## orthorhombic CaW₂B₆ [No. 71], neutral nitrogen interstitial (Nᵢ), 27-atom simulation cell, with respect to the elemental phases
rMS-RPBEl results
remark: doubtful: it includes the strain energy of another functional's geometry
energy of formation: 1.8 eV

## monoclinic V₃Mo₈ [No. 12]
GGA-PBEsol results
remark: without LO-TO splitting
maximum zone-center phonon frequency (no LO-TO splitting): 298 cm-1

## trigonal Sc₂Ir₃Ga (101̄0) surface [No. 164], slab thickness = 7.6 Å
r²SCAN results
surface formation energy: 2.2 J m-2

## orthorhombic Sn₄Cd₂Te₃S₃ [No. 38]
LDA results
cell volume per atom: 26 Å^3/atom